Computed values

1. Ca2Mg2PAsI2 (P2/m): r²SCAN (remark: doubtful: the cell and its end members may not have kept one structure) energy of mixing from Ca4PAsI2 and Mg4PAsI2 in the P2/m structure -3.078 meV/atom